| compound | symmetry | case | method | remark | result |
|---|---|---|---|---|---|
| Cu2ZnSiTe2Se2 | P1 | - | sX-LDA | doubtful: it includes the strain energy of another functional's geometry | Cu2ZnSiTe4–Cu2ZnSiSe4 mixing energy (P1 endmembers as reference) 11.98 meV per atom |
| Ag4Cu | - | (001)-oriented film, thickness ≈ 11 Å, indexed as {103} in the underlying tetragonal cell | HSE06 | - | calculated band gap 0.00 eV |
| BaSe3 | Cmcm | - | PBEsol | - | calculated gap between the highest occupied and lowest unoccupied levels 0.000 eV |
| InP | P42/mnm | (100) surface, 14.3 Å thick layer | HSE06 | - | mean nearest-neighbour (NN) spacing 2.515 Å; extent of the slab's atomic coordinates along the surface normal 12.19 Å; minimum interatomic distance 2.457 Å |
| Ge5Si5C2 | P1 | neutral point defect V_Ge (site 1 of 5), cell size N_atoms = 48 | r2SCAN | - | mean outward displacement of first-shell atoms from the defect site -0.493 Å; maximum host-atom displacement 1.173 Å |
| Au2Ag3 | - | (0001)-oriented film, ~12 Å thick ({111} of the parent cubic lattice), outermost Ag replaced by Li | r2SCAN | doubtful | workfunction 3.58 eV |
| CaCdOS | Pmm2 | - | PBEsol | - | CBM effective mass 0.13 m0 |
| Y8Ge5Sn | I-4 | point defect As_Ge (site 1 of 2), on 1 of 10 sublattice sites | LDA | doubtful: it includes the strain energy of another functional's geometry | substitution energy -1.11 eV |
| Sn2ZnO3 | Pmmn | sheet, 2 layers | r2SCAN | - | E_vac − E_VBM 4.63 eV |
| Ga6Al2NP7 | Pm | neutral point defect V_Ga (site 6 of 6), 32-atom supercell, referenced to the pure elements | LDA | doubtful: it includes the strain energy of another functional's geometry | defect formation enthalpy ΔHf 4.54 eV |
| Mn2InTaO6 | R3 | point defect N_O (site 1 of 2), on 1 of 24 sublattice sites | r2SCAN | - | unit cell dimension a 5.338 Å; c-axis length 14.28 Å; mean dopant-site bond length (CN = 4) 2.060 Å; per-atom volume change ΔV/V0 -0.536 % |
| TmPtSb | F-43m | point defect Zr_Tm, on 1 of 8 sublattice sites | PBEsol | - | near-Fermi-level density of states (DOS, window half-width ≈ 0.4 eV) 2.133 states/eV per atom; spin polarization P close to the Fermi level -85.55 %; cell spin magnetic moment 11 μ_B; largest local magnetic moment (spin contribution) 1.506 μ_B |
| K4InBr5 | I4/m | - | r2SCAN | - | harmonic mean of the directional hole effective masses 0.785 m0 |
| Mo2S2SeTe | Pm | - | LDA | doubtful: it includes the strain energy of another functional's geometry | heat of formation -0.79 eV/atom |
| HfTi2Zn3 | P4/mmm | neutral point defect Hf_Ti, cell size N_atoms = 24 | GAM | - | calculated gap between the highest occupied and lowest unoccupied levels 0.000 eV |
| TaCuGe | Pnma | neutral point defect Ta_Cu, cell size N_atoms = 24 | HISS | - | near-Fermi-level density of states (DOS, window half-width ≈ 0.4 eV) 0.261 states/eV per atom |
| ZrPt8 | C2/m | - | r2SCAN | - | V/N 15.8 Å³ per atom |
| AlGeO3 | P-31m | - | PBEsol | - | harmonic mean of the directional hole effective masses 0.648 m0; G_VRH 71.58 GPa; Hill-averaged Young's modulus 182.9 GPa; C11 312.4 GPa; C12 86.53 GPa; C13 66.78 GPa |
| Au7Ag3 | P-1 | neutral Au vacancy (site 2 of 4), 30-atom cell, Ag-rich | optB88-vdW | doubtful: it includes the strain energy of another functional's geometry | defect formation enthalpy ΔHf 1.00 eV |
| Pd3Se4 | C2/m | - | SevenNet-0 (machine-learned potential) | - | highest Γ-point phonon frequency of the simulation cell 166.2 cm-1 |
| LaSn | Cmcm | (001) surface, 8.8 Å film | SevenNet-l3i5 (machine-learned potential) | - | specific surface energy 0.58 J/m² |
| LiAuC2 | P-6m2 | (11-20) surface, 9.4 Å thick layer | HSE06 | - | specific surface energy 0.24 J/m² |
| CoTeBr | C2/m | 2D slab, 2 layers thick | r2SCAN | - | E_vac − E_VBM 5.37 eV |
| Cr2PdTe6 | P-31m | 2D slab, 1L | r²SCAN+rVV10 | - | net magnetization 0.58 Bohr magnetons per atom |
| Sn4Ge4SeSTe6 | P-1 | - | r2SCAN | doubtful: the gap is so narrow that the bands may be inverted | harmonic mean of the directional hole effective masses 0.036 m0 |
| LiLa2FeO6 | R-3 | point defect In_Fe, on 1 of 4 sublattice sites | r2SCAN | not the ground state | cell spin magnetic moment 7 μ_B; largest local magnetic moment (spin contribution) 2.477 μ_B |
| AgCu2I4 | I-4 | neutral point defect V_Cu (site 2 of 2), cell size N_atoms = 35 | r2SCAN | - | near-Fermi-level density of states (DOS, window half-width ≈ 0.4 eV) 0.854 states/eV per atom |
| WMoCrC3 | P-6 | point defect Ni_Cr, on 1 of 6 sublattice sites | PBEsol+DMFT | - | largest paramagnetic-state d-shell local moment at long times 0.184 μ_B; maximum instantaneous local moment of a d shell 1.871 μ_B |
| Y6PdCu5 | Cmmm | point defect Pt_Cu (site 2 of 3), on 1 of 15 sublattice sites | LDA | - | near-Fermi-level density of states (DOS, window half-width ≈ 0.4 eV) 0.702 states/eV per atom |
| Fr2NiCl6 | Fm-3m | (110) surface, 3.6 Å film | HISS+SOC | doubtful: it includes the strain energy of another functional's geometry | specific surface energy 0.12 J/m² |
| Mg4PdAl | I422 | - | MACE-MPA-0 (machine-learned potential) | - | G_VRH 20.96 GPa; Hill-averaged Young's modulus 56.05 GPa; C11 73.52 GPa; C12 59.86 GPa; C13 36.43 GPa; C33 103.5 GPa |
| CdIn2GeN4 | I-42m | - | LDA | doubtful: it includes the strain energy of another functional's geometry | heat of formation -0.19 eV/atom |